Ba4SeS2Te (space group Pmmm), +1.5% uniaxial strain along [001] / r2SCAN+D3(BJ)-ATM / theoretical minimum direct band gap: 2.174 eV
CuF₆Pt (space group R-3, no. 148), [0001] axis strained uniaxially by -2% / MS1 / magnetization M: 0.12 μB/atom
AgAsO₃ (space group C2/m, no. 12) / PET-OMAD-S (machine-learned potential) / incompressibility: 118 GPa
Pd₂Pt (space group Cmcm, no. 63), [001] axis strained uniaxially by -4.5% / r2SCAN-L / mean atomic volume: 15.3 A^3/atom
Al₂La₂O₂SSe₃ (space group Pmc2₁, no. 26) / DFT (PBEsol) / aggregate shear-wave velocity VS: 2.738 km/s / Debye characteristic temperature from elastic data: 340.6 K
YPb2 (space group P21/m) / optB88-vdW (remark: doubtful) / electronic density of states near the Fermi level (within about 0.4 eV): 0.572 states/eV per atom
NiPdSi₂ (space group P4/mmm, no. 123), constrained to the PdNiGa₂ lattice / HISS / theoretical band gap Eg: 0.00 eV
AlCaMg (space group Imma, no. 74) / SevenNet-0 (machine-learned potential) / E_f: -0.21 eV atom⁻¹